Calculated properties

| Crystal | System | Method | Remark | Hafnium 4f7/2 core-electron binding energy shift (ΔCEBE) from the same level in the substrate [eV] |
|---|---|---|---|---|
| OH-terminated m-HfO$_2$($\bar{1}$11) (terminal OH: 2.3 nm⁻², bridging OH: 2.3 nm⁻²) | surface Hf atom (bonded to 6 O, and to N of the adsorbate; 1.6 Å below the adsorbate-free surface's top heavy atom) beside the adsorbed product of the step O-Ta(NMe2)4* + H2O → O-Ta(NMe2)3(OH)* + HNMe2 (earlier: Ta(NMe2)5 binds at O-H and loses NMe2 as HNMe2), coverage 0.76 per nm² | HSE06 ΔSCF on r2SCAN+rVV10 geometries | its lab check passed, but had no case like this; the product may have lower forms; less sure for a transition metal in a compound | -0.09 |